Within r²SCAN molecular dynamics, one impact of a neutral 8 eV He atom on bare W(100) (incident along the normal, on a line that passes 1.65 Å from W at the top and 1.80 Å from W at the top, slab at 0 K, depths below the host's highest atom, negative above it) (remark: one trajectory, not a mean) is found to have a change in potential energy ΔU at t = 22.4 fs of 7.49 eV, a change in potential energy ΔU at t = 28.7 fs of 3.51 eV, a change in potential energy ΔU at t = 33 fs of 1.66 eV, a change in potential energy ΔU at t = 36.7 fs of 0.81 eV, a change in potential energy ΔU at t = 43.8 fs of 0.35 eV and a change in potential energy ΔU at t = 47.3 fs of 0.35 eV.
One impact of a neutral 25 eV F atom on fluorinated (-111)-oriented surface of monoclinic-phase HfO2 with fluorine at 18.3 atoms per square nanometre (perpendicular impact on a slab at 0 K, lateral offsets of 1.14 Å from F lying 1.0 Å above the uppermost host atom and 1.30 Å from Hf lying 0.5 Å below it, depth positive below that atom) was studied in r²SCAN molecular dynamics (remark: one trajectory, not a mean), where its change in potential energy ΔU at t = 26.7 fs equals 7.48 eV, its change in potential energy ΔU at t = 32.2 fs equals 7.96 eV, its change in potential energy ΔU at t = 39.6 fs equals 11.55 eV, its change in potential energy ΔU at t = 93.7 fs equals 14.77 eV, its change in potential energy ΔU at t = 177.8 fs equals 10.37 eV and its change in potential energy ΔU at t = 239.6 fs equals 9.60 eV.
One impact of a neutral 12 eV H atom on clean Si(100) surface with the p(2×2) buckled-dimer reconstruction (incident along the normal, aimed at a point 0.1 Å from the middle of the widest gap between the top atoms, on a line that passes 2.00 Å from Si 1.4 Å below the top and 0.10 Å from Si 2.7 Å below the top, slab at 0 K, depths below the host's highest atom, negative above it) was studied in r²SCAN molecular dynamics (remark: one trajectory, not a mean), where its change in potential energy ΔU at t = 0.2 fs equals -0.17 eV, its change in potential energy ΔU at t = 1.5 fs equals -0.23 eV, its change in potential energy ΔU at t = 2.8 fs equals -0.37 eV, its change in potential energy ΔU at t = 4.1 fs equals -0.58 eV, its change in potential energy ΔU at t = 5.4 fs equals 3.80 eV and its change in potential energy ΔU at t = 6.4 fs equals 11.25 eV.
Within r²SCAN molecular dynamics, one impact of a neutral 14.3 eV Xe atom on pristine Pt(111) (45° off-normal incidence, aimed along a line 1.59 Å from one top-layer Pt atom and 1.69 Å from another, substrate temperature 0 K, depths relative to the highest substrate atom, negative above it) (remark: one trajectory, not a mean) is found to have a change in potential energy ΔU at t = 303.9 fs of 2.46 eV.